DFT results

| Crystal | Symmetry | Case | Method | Average volume per atom [Å³/atom] |
|---|---|---|---|---|
| Co1 Pd3 | P4/mmm | under biaxial strain of -1% in the (001) plane | CHGNet 0.3.0 (machine-learned potential) | 14.3 |
| Ca1 Mg3 N6 Sb2 | P1 | - | DFT-r2SCAN | 14.3 |
| F1 Na3 O4 Se1 | P-43m | - | WC | 14.1 |
| Ag2 Cd1 O4 | I4_1/a | - | DFT (LDA) | 12.0 |